{"formula": "amorphous InGaZnO4 of low density (4.75 g/cm³)", "case": "In atom (bonded to 5 O; 2.88 Å from the defect) at an O vacancy (charge +2; the missing O was bonded to 3 In; nearest metals In at 2.4 Å, In at 2.6 Å, In at 2.9 Å, Zn at 3.1 Å and In at 4.0 Å)", "xc": "r²SCAN", "remark": "such values missed their lab check, which had only other elements; a learned potential made the glass", "C_Q (e²qQ/h) of ¹¹⁵In [MHz]": 412, "electric-field-gradient (EFG) asymmetry η": 0.16}